Relaxed structures from a DFT study of interstitial H near the interface of Si3N4 on Si(111)

They can include metastable forms and reference structures, such as a clean host or a free molecule. Learned potentials proposed many of the starting structures, and made any amorphous part.

A periodic cell (H26N83Si172, charge -1), relaxed in r2SCAN:
281
Lattice="11.5491 0 0 0 13.3358 0 -0.9832 0.6514 26.3475" pbc="T T T"
Si 7.45 6.464 0.43
Si 1.639 3.309 0.487
Si 11.167 6.67 0.474
Si 3.663 6.985 0.592
Si 3.493 0.124 0.744
Si 5.283 3.584 0.695
Si 1.762 10.183 0.678
Si 5.7 10.198 0.727
Si 11.189 0.271 0.756
Si 9.295 10.21 0.931
Si 9.356 3.36 0.971
Si 7.444 0.152 1.137
Si 1.692 5.681 1.125
Si 11.305 8.985 1.268
Si 7.47 8.81 1.376
Si 5.46 5.743 1.514
Si 3.681 9.132 1.49
Si 1.546 12.384 1.503
Si 3.514 2.328 1.554
Si 7.271 2.458 1.584
Si 9.345 5.636 1.581
Si 5.456 12.381 1.573
Si 11.329 2.377 1.706
Si 9.375 12.39 1.791
Si 1.692 5.684 3.629
Si 11.326 9.01 3.718
Si 7.448 8.971 3.784
Si 3.637 9.066 3.84
Si 3.566 2.378 3.901
Si 7.394 2.408 3.926
Si 5.526 5.74 3.877
Si 9.363 5.702 3.917
Si 1.635 12.367 3.873
Si 5.479 12.397 3.904
Si 11.304 2.378 4.014
Si 9.411 12.381 4.07
Si 1.696 7.895 4.527
Si 3.576 4.611 4.614
Si 11.336 4.627 4.631
Si 9.399 7.939 4.611
Si 7.417 11.237 4.605
Si 3.572 11.272 4.648
Si 1.672 1.243 4.729
Si 5.489 1.28 4.705
Si 9.334 1.294 4.739
Si 7.429 4.614 4.702
Si 5.527 7.946 4.675
Si 11.321 11.207 4.681
Si 1.699 7.9 6.925
Si -0.244 4.605 7
Si 3.595 4.595 7.006
Si 7.452 4.61 7.046
Si 5.524 7.946 7.028
Si 9.384 7.934 6.975
Si -0.238 11.262 7.021
Si 3.598 11.268 6.979
Si 7.412 11.265 6.978
Si 1.683 1.265 7.075
Si 5.519 1.282 7.053
Si 9.341 1.274 7.088
Si 1.688 10.137 7.718
Si 9.352 10.164 7.715
Si 1.66 3.504 7.838
Si -0.232 6.819 7.753
Si 3.61 6.8 7.8
Si 7.447 6.834 7.788
Si 5.503 10.173 7.811
Si -0.258 13.507 7.835
Si 3.614 13.468 7.8
Si 5.538 3.508 7.852
Si 9.369 3.493 7.853
Si 7.409 13.481 7.865
Si 1.692 10.173 10.041
Si 9.353 10.169 10.037
Si -0.226 6.811 10.101
Si 7.435 6.824 10.137
Si 3.637 13.462 10.132
Si 1.649 3.515 10.215
Si 5.578 3.509 10.24
Si 9.355 3.474 10.232
Si 3.638 6.777 10.172
Si 5.503 10.177 10.17
Si -0.25 13.546 10.207
Si 7.404 13.479 10.258
Si -0.249 9.069 10.714
Si 3.616 2.36 10.822
Si 3.562 9.017 10.838
Si 9.368 5.729 10.882
Si 7.451 9.056 10.851
Si 1.698 12.392 10.878
Si 9.376 12.361 10.876
Si 1.688 5.75 11.005
Si -0.275 2.438 11.118
Si 5.573 5.722 11.107
Si 5.477 12.354 11.114
Si 7.454 2.347 11.159
Si -0.272 9.081 12.999
Si 3.613 2.371 13.114
Si 3.481 9.04 13.15
Si 9.382 5.8 13.206
Si 7.404 9.078 13.169
Si 9.384 12.343 13.195
Si 1.678 12.461 13.217
Si 1.782 5.806 13.393
Si 7.481 2.31 13.639
Si -0.296 2.566 13.559
Si 5.644 5.74 13.554
Si 5.405 12.316 13.553
Si 9.373 8.043 13.879
Si -0.197 11.256 13.877
Si 1.676 1.383 14.03
Si 5.438 8.087 14.009
Si 7.457 11.246 14.021
Si 3.678 4.514 14.053
Si 1.529 8.059 14.074
Si -0.234 5.025 14.231
Si 3.385 11.119 14.174
Si 9.53 1.06 14.29
Si 5.325 1.222 14.309
Si 7.687 4.646 14.383
H 7.648 11.04 15.488
N 9.687 8.2 15.595
N 5.355 8.663 15.642
N 0.132 11.217 15.618
N 1.968 1.518 15.735
N 3.592 3.947 15.665
H 7.104 2.168 15.797
N 1.033 8.421 15.797
N 2.979 10.445 15.808
N -0.512 5.841 15.86
N 9.825 13.58 15.853
N 4.785 1.258 16.029
H 9.366 9.083 15.984
N 8.186 4.744 16.076
Si 3.376 2.307 16.274
Si -0.418 7.594 16.322
H 6.084 8.294 16.25
Si 1.309 10.101 16.317
H 1.534 0.868 16.396
Si 4.27 9.557 16.632
Si -0.614 12.387 16.648
Si 9.798 4.949 16.722
N 7.173 2.225 16.812
H -0.19 3.128 16.777
N 10.401 3.357 17.013
N 7.014 12.986 17.235
Si 8.733 13.347 17.183
Si 5.936 1.142 17.346
Si 7.17 3.907 17.306
Si 4.093 4.452 17.265
N 5.708 4.636 17.51
H 3.216 7.616 17.547
H 8.203 7.763 17.532
H 3.45 12.439 17.55
N 9.636 11.872 17.639
H 2.053 5.441 17.698
N 5.172 10.576 17.665
N 0.607 13.069 17.709
N 3.32 2.946 17.835
N 3.628 8.509 17.812
N 10.842 8.135 18.045
N 0.964 10.398 18.012
Si 6.571 11.493 18.025
N 2.99 5.569 18.07
H 0.233 0.536 18.215
N 9.635 5.763 18.237
Si 9.72 2.64 18.404
Si 9.293 7.388 18.424
N 9.341 0.979 18.459
N 7.803 10.323 18.495
N 3.163 12.178 18.488
N 8.236 3.554 18.685
Si 1.499 11.944 18.692
N 5.115 1.436 18.96
H 10.161 5.354 19.004
Si 0.077 9.325 19.036
Si 9.207 11.162 19.106
Si 4.401 11.182 19.158
Si 4.417 8.4 19.321
Si 3.809 2.612 19.388
N 6.105 8.077 19.366
H 7.231 0.973 19.481
H 0.135 3.362 19.472
N 5.836 12.076 19.459
N -0.567 2.644 19.618
Si 7.31 9.227 19.658
H 1.775 1.585 19.787
Si 3.112 5.597 19.795
Si 8.563 0.562 19.916
N 8.473 7.777 19.993
N 10.316 10.121 19.987
Si 5.491 13.587 20.137
Si 7.904 4.112 20.234
N 3.707 7.16 20.195
N 2.472 2.077 20.34
N 4.13 4.185 20.261
N 6.738 5.381 20.333
N 4.097 9.856 20.256
N 8.52 12.239 20.29
N 1.165 9.003 20.357
N 1.406 11.988 20.418
Si 6.841 6.995 20.473
N 1.588 6.077 20.668
H 9.059 7.901 20.828
Si 2.196 7.707 20.881
N 9.433 4.278 21.011
N 9.015 1.576 21.209
Si 10.347 2.679 21.23
N 6.795 3.199 21.222
Si 5.569 4.394 21.22
N 7.132 9.897 21.195
N 4.252 12.958 21.214
Si 1.33 10.511 21.375
N 6.438 0.641 21.535
Si 2.627 12.629 21.593
Si 7.695 11.486 21.699
Si 10.2 10.05 21.767
Si 7.501 1.877 21.991
Si 1.944 2.265 21.99
Si 3.734 9.767 22.022
N 6.508 7.335 22.141
N 0.95 3.868 22.164
Si 0.941 5.534 22.164
N 0.084 1.813 22.323
N 2.69 11.052 22.334
N 2.702 8.402 22.381
Si 9.544 4.949 22.535
Si 6.527 8.956 22.535
N 0.114 10.449 22.519
Si 5.381 13.105 22.528
H -0.14 0.85 22.567
N -0.668 6.059 22.644
N 9.076 11.08 22.573
N 2.211 13.887 22.637
N 9.64 8.61 22.737
N 5.235 4.956 22.867
N 6.489 11.896 22.973
N 5.035 9.592 23.057
N 3.241 2.759 23.209
H 2.886 5.764 23.248
N 8.153 5.521 23.274
N 9.971 3.482 23.386
Si 6.516 6.077 23.37
Si 0.099 3.245 23.514
N 1.936 6.066 23.461
N 7.696 1.879 23.681
Si 10.558 7.419 23.667
Si 2.062 7.724 23.847
Si 8.883 9.829 23.763
Si 3.157 1.149 23.919
N 4.824 13.898 23.93
Si 4.338 3.865 23.989
N 7.252 9.502 24.055
Si 5.938 10.665 24.068
N 0.448 8.248 24.163
Si 0.155 9.971 24.189
Si 6.222 1.472 24.543
Si 9.045 2.613 24.585
N 5.503 2.948 24.881
N 10.121 10.13 24.893
Si 8.397 5.695 24.975
H 1.908 11.355 24.963
N 0.668 3.381 25.101
N 6.775 6.427 25.121
N 9.717 6.863 25.138
H 3.942 8.358 25.062
H 6.222 3.601 25.195
N 3.039 7.926 25.23
H 4.879 12.237 25.21
N 2.171 0.948 25.342
H 3.203 5.482 25.35
N 1.068 10.886 25.278
H 10.037 11.056 25.295
N 10.174 1.453 25.356
N 3.856 4.712 25.393
N 5.059 11.246 25.387
N 8.53 4.03 25.559
H 7.651 13.357 25.579
Si 0.533 1.726 25.709
N 6.903 0.654 25.826
H 8.112 11.243 25.843

A periodic cell (H26N83Si172, net moment 1 μB), relaxed in r2SCAN:
281
Lattice="11.5491 0 0 0 13.3358 0 -0.9832 0.6514 26.3475" pbc="T T T"
Si 7.457 6.467 0.42
Si 1.647 3.323 0.481
Si 11.169 6.662 0.464
Si 3.664 6.983 0.587
Si 5.289 3.593 0.691
Si 1.759 10.19 0.655
Si 5.693 10.185 0.719
Si 3.526 0.118 0.751
Si 11.132 0.261 0.79
Si 9.297 10.198 0.923
Si 9.339 3.372 0.99
Si 7.449 0.162 1.14
Si 1.691 5.682 1.131
Si 11.31 8.985 1.262
Si 7.465 8.809 1.379
Si 5.467 5.753 1.514
Si 3.668 9.133 1.493
Si 1.556 12.399 1.492
Si 3.525 2.328 1.552
Si 7.262 2.461 1.603
Si 9.343 5.648 1.586
Si 5.47 12.362 1.583
Si 11.319 2.387 1.711
Si 9.357 12.366 1.823
Si 1.692 5.684 3.638
Si 11.325 9.011 3.715
Si 7.446 8.972 3.786
Si 3.631 9.069 3.841
Si 3.565 2.38 3.903
Si 7.388 2.415 3.94
Si 5.526 5.747 3.878
Si 9.361 5.711 3.921
Si 1.626 12.395 3.874
Si 5.478 12.4 3.914
Si 11.307 2.384 4.023
Si 9.407 12.383 4.097
Si 1.693 7.898 4.531
Si 3.579 4.615 4.617
Si 11.331 4.634 4.638
Si 9.398 7.947 4.615
Si 7.411 11.233 4.618
Si 3.562 11.277 4.64
Si 1.672 1.258 4.742
Si 5.487 1.284 4.714
Si 9.331 1.303 4.746
Si 7.427 4.623 4.709
Si 5.522 7.952 4.678
Si 11.324 11.207 4.683
Si 1.696 7.903 6.929
Si -0.248 4.61 7.007
Si 3.595 4.599 7.01
Si 9.383 7.94 6.978
Si 5.519 7.952 7.03
Si -0.235 11.268 7.024
Si 3.589 11.277 6.977
Si 7.409 11.27 6.988
Si 1.681 1.273 7.087
Si 5.514 1.288 7.062
Si 9.34 1.282 7.096
Si 7.449 4.617 7.052
Si 1.687 10.139 7.722
Si 9.352 10.17 7.715
Si 1.658 3.513 7.843
Si -0.235 6.824 7.757
Si 3.607 6.804 7.801
Si 7.444 6.841 7.79
Si 5.495 10.179 7.809
Si -0.26 13.512 7.84
Si 3.611 13.474 7.808
Si 5.536 3.514 7.858
Si 9.366 3.5 7.859
Si 7.406 13.487 7.868
Si 1.69 10.178 10.045
Si 9.352 10.175 10.037
Si -0.229 6.815 10.104
Si 7.431 6.83 10.138
Si 3.634 13.466 10.138
Si 1.647 3.52 10.22
Si 5.575 3.514 10.245
Si 9.352 3.479 10.237
Si 3.636 6.781 10.173
Si 5.498 10.184 10.169
Si -0.252 13.55 10.211
Si 7.401 13.485 10.262
Si -0.251 9.073 10.713
Si 3.613 2.366 10.824
Si 3.559 9.021 10.838
Si 7.447 9.062 10.847
Si 9.364 5.735 10.883
Si 1.695 12.396 10.881
Si 9.373 12.366 10.875
Si 1.685 5.755 11.006
Si -0.278 2.442 11.119
Si 5.57 5.727 11.107
Si 5.475 12.359 11.116
Si 7.451 2.353 11.163
Si -0.275 9.083 12.998
Si 3.611 2.376 13.116
Si 3.479 9.044 13.149
Si 9.377 5.804 13.206
Si 7.401 9.084 13.166
Si 9.381 12.345 13.193
Si 1.676 12.466 13.22
Si 1.781 5.809 13.393
Si 7.478 2.314 13.643
Si -0.299 2.57 13.558
Si 5.641 5.746 13.553
Si 5.402 12.319 13.555
Si 9.369 8.048 13.877
Si -0.199 11.258 13.873
Si 1.674 1.389 14.031
Si 5.436 8.092 14.008
Si 7.454 11.251 14.02
Si 3.677 4.519 14.055
Si 1.528 8.062 14.071
Si -0.236 5.027 14.221
Si 3.383 11.122 14.173
Si 9.527 1.063 14.285
Si 5.321 1.224 14.309
Si 7.681 4.652 14.384
H 7.643 11.043 15.487
N 9.684 8.203 15.593
N 5.354 8.665 15.642
N 0.132 11.217 15.614
N 1.962 1.53 15.737
N 3.595 3.954 15.667
H 7.088 2.185 15.798
N 1.032 8.422 15.794
N 2.978 10.446 15.807
N 9.82 13.574 15.844
N -0.514 5.842 15.851
N 4.779 1.258 16.03
H 9.366 9.087 15.983
N 8.175 4.758 16.08
H 6.084 8.294 16.249
Si 3.374 2.313 16.274
Si -0.42 7.595 16.315
Si 1.308 10.101 16.313
H 1.534 0.873 16.395
Si 4.266 9.555 16.63
Si -0.616 12.385 16.642
H -0.206 3.117 16.738
Si 9.793 4.952 16.707
N 7.16 2.237 16.814
N 10.386 3.35 16.975
N 7.005 12.984 17.234
Si 8.726 13.329 17.168
Si 5.931 1.145 17.344
Si 7.162 3.917 17.31
Si 4.092 4.459 17.268
N 5.704 4.649 17.527
H 3.212 7.615 17.547
H 8.198 7.734 17.526
N 9.631 11.861 17.628
H 3.446 12.449 17.555
H 2.05 5.439 17.712
N 5.164 10.575 17.668
N 0.6 13.068 17.707
N 3.323 2.95 17.838
N 3.626 8.507 17.812
N 10.842 8.13 18.042
N 0.962 10.398 18.011
Si 6.562 11.492 18.027
N 2.987 5.569 18.079
H 0.234 0.542 18.207
N 9.65 5.754 18.235
N 9.323 0.97 18.44
Si 9.707 2.628 18.361
Si 9.295 7.379 18.418
N 7.794 10.318 18.488
N 3.158 12.184 18.492
N 8.241 3.552 18.683
Si 1.493 11.946 18.69
N 5.116 1.438 18.965
H 10.263 5.382 18.955
Si 0.076 9.322 19.03
Si 9.202 11.151 19.095
Si 4.393 11.181 19.154
Si 4.416 8.399 19.319
Si 3.818 2.617 19.387
H 0.155 3.327 19.413
N 6.102 8.069 19.366
H 7.218 0.968 19.484
N 5.827 12.075 19.465
N -0.556 2.618 19.558
Si 7.306 9.222 19.651
H 1.798 1.565 19.807
Si 3.121 5.597 19.801
Si 8.553 0.545 19.895
N 8.474 7.775 19.986
N 10.312 10.117 19.98
Si 5.488 13.589 20.142
Si 7.925 4.099 20.237
N 3.708 7.163 20.201
N 2.481 2.09 20.347
N 4.143 4.186 20.267
N 6.766 5.373 20.344
N 4.093 9.857 20.256
N 8.512 12.227 20.279
N 1.162 9.003 20.355
N 1.402 11.993 20.419
Si 6.849 6.99 20.468
N 1.594 6.073 20.677
H 9.062 7.901 20.82
Si 2.194 7.708 20.88
N 9.459 4.222 21.038
N 9.024 1.548 21.191
Si 10.354 2.638 21.151
N 6.814 3.189 21.225
Si 5.587 4.386 21.218
N 7.127 9.891 21.191
N 4.246 12.976 21.228
Si 1.328 10.512 21.371
N 6.441 0.639 21.546
Si 2.619 12.635 21.595
Si 7.688 11.479 21.689
Si 10.196 10.048 21.758
Si 7.521 1.865 21.988
Si 1.966 2.285 21.995
Si 3.731 9.77 22.018
N 6.515 7.329 22.138
N 1.001 3.873 22.207
Si 0.955 5.539 22.175
N 0.059 1.837 22.299
N 2.686 11.057 22.336
N 2.694 8.408 22.381
H -0.178 0.872 22.524
Si 6.524 8.95 22.529
N 0.108 10.45 22.512
Si 5.381 13.104 22.535
N 2.196 0.564 22.644
Si 9.564 4.929 22.551
N -0.661 6.058 22.634
N 9.071 11.076 22.565
N 9.639 8.606 22.734
N 5.251 4.948 22.867
N 6.486 11.89 22.974
N 5.031 9.585 23.055
N 3.267 2.75 23.224
N 8.161 5.504 23.272
H 2.88 5.761 23.283
Si 6.527 6.073 23.362
Si 0.107 3.248 23.518
N 10 3.536 23.489
N 1.931 6.075 23.484
N 7.729 1.871 23.683
Si 10.56 7.416 23.658
Si 2.061 7.736 23.849
Si 8.879 9.825 23.754
Si 3.164 1.144 23.92
Si 4.366 3.862 23.99
N 4.83 13.889 23.952
N 7.249 9.496 24.053
Si 5.935 10.656 24.063
N 0.443 8.251 24.165
Si 0.146 9.972 24.178
Si 6.242 1.471 24.545
Si 9.053 2.625 24.604
N 5.531 2.949 24.887
N 10.115 10.136 24.888
H 1.92 11.331 24.945
Si 8.4 5.683 24.973
N 0.694 3.296 25.128
N 6.783 6.423 25.118
N 9.724 6.849 25.134
H 3.94 8.375 25.064
H 6.256 3.598 25.194
N 3.041 7.936 25.23
H 4.862 12.227 25.198
N 2.154 0.902 25.35
H 3.242 5.5 25.339
N 1.066 10.889 25.262
H 10.029 11.068 25.274
N 10.217 1.428 25.384
N 3.874 4.713 25.39
N 5.059 11.24 25.385
Si 0.513 1.637 25.634
N 8.503 4.018 25.584
H 7.583 13.274 25.581
N 6.941 0.676 25.837
H 8.112 11.259 25.842

A periodic cell (H26N83Si172, charge +1), relaxed in r2SCAN:
281
Lattice="11.5491 0 0 0 13.3358 0 -0.9832 0.6514 26.3475" pbc="T T T"
Si 1.616 3.391 0.505
Si 7.423 6.514 0.457
Si 11.14 6.688 0.47
Si 3.614 6.929 0.574
Si 11.218 0.309 0.735
Si 5.277 3.605 0.707
Si 1.783 10.184 0.663
Si 5.681 10.208 0.722
Si 3.485 0.188 0.781
Si 9.317 10.238 0.929
Si 9.343 3.388 1.002
Si 7.489 0.182 1.158
Si 1.641 5.693 1.181
Si 11.315 9.002 1.274
Si 7.47 8.857 1.392
Si 5.441 5.765 1.532
Si 3.68 9.102 1.464
Si 1.569 12.396 1.499
Si 3.488 2.386 1.576
Si 7.259 2.478 1.608
Si 9.319 5.669 1.591
Si 5.462 12.407 1.552
Si 11.324 2.412 1.718
Si 9.431 12.418 1.812
Si 1.671 5.696 3.668
Si 11.325 9.018 3.726
Si 7.449 8.986 3.796
Si 3.636 9.058 3.822
Si 3.559 2.393 3.92
Si 7.386 2.424 3.947
Si 9.353 5.717 3.931
Si 5.513 5.752 3.893
Si 1.629 12.4 3.871
Si 5.484 12.414 3.893
Si 11.306 2.384 4.028
Si 9.426 12.393 4.091
Si 1.692 7.908 4.539
Si 3.566 4.625 4.635
Si 9.397 7.953 4.623
Si 3.57 11.275 4.616
Si 7.42 11.252 4.605
Si 1.671 1.261 4.748
Si 5.485 1.291 4.714
Si 7.418 4.63 4.715
Si 11.318 4.633 4.652
Si 5.524 7.959 4.679
Si 11.332 11.213 4.692
Si 9.33 1.309 4.751
Si 1.695 7.912 6.933
Si -0.254 4.612 7.018
Si 3.59 4.605 7.022
Si 9.38 7.943 6.986
Si 5.518 7.959 7.031
Si -0.232 11.272 7.03
Si 3.592 11.279 6.959
Si 7.413 11.28 6.979
Si 1.68 1.275 7.093
Si 5.513 1.292 7.063
Si 9.339 1.287 7.099
Si 7.444 4.621 7.058
Si 1.691 10.145 7.721
Si 9.352 10.177 7.714
Si 1.655 3.514 7.848
Si -0.234 6.829 7.759
Si 3.605 6.813 7.802
Si 7.437 6.845 7.794
Si 5.498 10.188 7.801
Si -0.262 13.515 7.843
Si 3.611 13.473 7.802
Si 5.532 3.516 7.861
Si 9.36 3.502 7.864
Si 7.406 13.492 7.869
Si 1.692 10.178 10.043
Si 9.352 10.178 10.037
Si -0.229 6.818 10.107
Si 7.42 6.832 10.142
Si 3.633 13.464 10.135
Si 1.649 3.52 10.224
Si 5.571 3.513 10.248
Si 9.348 3.48 10.241
Si 3.631 6.787 10.17
Si 5.498 10.189 10.165
Si -0.254 13.55 10.213
Si 7.402 13.485 10.263
Si -0.251 9.076 10.714
Si 3.613 2.36 10.829
Si 3.561 9.025 10.837
Si 7.446 9.067 10.841
Si 9.358 5.74 10.87
Si 1.694 12.394 10.876
Si 9.373 12.366 10.882
Si 1.688 5.756 11.006
Si -0.276 2.443 11.111
Si 5.553 5.725 11.107
Si 5.475 12.362 11.116
Si 7.448 2.351 11.163
Si -0.273 9.08 13.002
Si 3.609 2.354 13.124
Si 9.361 5.809 13.188
Si 3.481 9.048 13.15
Si 7.401 9.084 13.161
Si 9.383 12.342 13.204
Si 1.674 12.453 13.212
Si 1.786 5.808 13.394
Si -0.291 2.571 13.543
Si 7.474 2.312 13.642
Si 5.601 5.738 13.553
Si 5.405 12.319 13.556
Si 9.366 8.05 13.875
Si -0.197 11.253 13.884
Si 1.668 1.366 14.023
Si 5.437 8.092 14.002
Si 7.453 11.248 14.028
Si 3.651 4.482 14.083
Si 1.534 8.063 14.072
Si -0.241 5.037 14.188
Si 3.39 11.126 14.173
Si 9.541 1.068 14.28
Si 5.32 1.216 14.329
Si 7.641 4.663 14.339
H 7.638 11.048 15.501
N 9.677 8.222 15.598
N 5.387 8.697 15.629
N 0.148 11.221 15.629
N 1.948 1.461 15.738
N 3.54 3.882 15.692
H 7.123 2.132 15.794
N -0.53 5.873 15.811
N 1.04 8.431 15.802
N 3 10.46 15.82
N 9.856 13.594 15.854
N 8.101 4.813 16.045
H 9.369 9.117 15.969
N 4.78 1.234 16.069
H 6.143 8.358 16.22
Si 3.341 2.244 16.306
Si -0.421 7.616 16.307
Si 1.33 10.106 16.321
H 1.546 0.769 16.374
H -0.298 3.145 16.595
Si 9.735 5.011 16.621
Si 4.299 9.571 16.623
Si -0.579 12.4 16.652
N 7.173 2.238 16.808
N 10.294 3.384 16.831
Si 8.768 13.364 17.179
Si 7.115 3.933 17.255
Si 4.036 4.391 17.276
N 7.049 13.017 17.289
Si 5.944 1.151 17.366
N 5.643 4.598 17.528
H 3.223 7.633 17.507
H 8.172 7.804 17.537
H 3.51 12.429 17.585
H 2.007 5.437 17.662
N 5.215 10.572 17.678
N 9.672 11.914 17.662
N 0.652 13.052 17.735
N 3.656 8.508 17.795
N 3.262 2.87 17.891
N 2.944 5.524 18.041
N 0.997 10.397 18.027
Si 6.607 11.503 18.037
N 10.839 8.153 18.051
H 0.322 0.561 18.195
N 9.626 5.791 18.162
Si 9.665 2.721 18.257
N 9.402 1.046 18.427
Si 9.283 7.414 18.397
N 7.849 10.361 18.529
N 3.219 12.167 18.523
N 8.198 3.603 18.64
Si 1.552 11.93 18.713
H 10.345 5.463 18.8
N 5.146 1.43 19.018
Si 0.086 9.336 19.039
H 0.281 3.311 19.101
Si 9.247 11.209 19.125
Si 4.448 11.146 19.176
Si 4.438 8.374 19.299
Si 3.769 2.561 19.449
N -0.583 2.896 19.422
N 6.131 8.113 19.366
N 5.881 12.062 19.489
H 7.381 1.26 19.635
Si 3.08 5.574 19.748
Si 7.348 9.249 19.674
Si 8.672 0.646 19.894
H 1.812 1.398 19.97
N 8.481 7.774 19.994
N 10.343 10.164 20.007
Si 7.814 4.209 20.15
N 3.717 7.117 20.154
Si 5.519 13.563 20.174
N 4.069 4.151 20.279
N 6.618 5.418 20.285
N 4.124 9.808 20.267
N 8.576 12.335 20.304
N 1.178 8.996 20.361
N 2.463 1.975 20.497
N 1.523 6.113 20.534
Si 6.83 7.02 20.473
N 1.495 11.967 20.452
Si 2.209 7.689 20.83
H 9.088 7.879 20.815
N 9.298 4.494 20.946
Si 10.493 3.262 20.985
N 6.817 3.241 21.206
Si 5.519 4.408 21.214
N 7.198 9.927 21.214
N 9.266 1.705 21.271
N 4.347 12.93 21.28
Si 1.352 10.479 21.376
N 6.526 0.66 21.562
Si 2.748 12.489 21.643
Si 7.724 11.532 21.712
N 0.378 3.94 21.801
Si 10.208 10.106 21.785
H 9.753 1.096 21.94
Si 0.675 5.608 21.918
Si 7.543 1.953 21.996
Si 3.768 9.64 22.039
N 6.527 7.352 22.145
Si 2.085 1.956 22.211
N 2.73 10.918 22.349
N 2.735 8.249 22.379
Si 9.426 5.038 22.54
N 10.702 6.213 22.52
N 0.139 10.45 22.521
Si 6.602 8.972 22.554
N 9.116 11.185 22.593
Si 5.469 13.125 22.581
N 9.603 8.708 22.757
N 2.408 13.669 22.776
N 5.197 4.972 22.858
N 6.527 11.892 23.005
H 2.6 5.486 23.133
N 5.08 9.551 23.069
N 0.584 1.923 23.177
N 3.327 2.688 23.252
N 8.05 5.501 23.321
N 1.682 5.895 23.306
N 9.963 3.613 23.405
Si 6.453 6.111 23.392
Si 0.115 3.537 23.509
N 7.814 1.886 23.669
Si 10.479 7.488 23.654
Si 1.978 7.559 23.788
Si 8.905 9.937 23.796
Si 3.286 1.067 24.041
Si 4.393 3.85 24
N 4.951 13.9 24.018
N 0.424 8.22 24.128
N 7.29 9.539 24.082
Si 5.942 10.654 24.079
Si 0.196 9.96 24.182
Si 6.349 1.512 24.575
Si 9.126 2.679 24.6
Si 0.578 1.702 24.899
N 5.608 2.981 24.86
N 10.175 10.184 24.901
Si 8.348 5.71 25.01
H 3.91 7.999 24.975
H 2.054 11.17 24.986
N 6.724 6.455 25.148
N 9.679 6.88 25.126
N 0.643 3.482 25.168
H 6.288 3.654 25.211
N 2.97 7.672 25.177
H 4.944 12.257 25.229
N 10.341 1.466 25.342
H 3.365 5.564 25.317
N 1.139 10.841 25.271
H 10.135 11.1 25.331
N 2.15 0.987 25.385
N 3.877 4.692 25.386
N 5.05 11.253 25.379
N 8.535 4.038 25.593
H 7.668 13.312 25.613
H 8.142 11.283 25.838
N 7.07 0.752 25.868
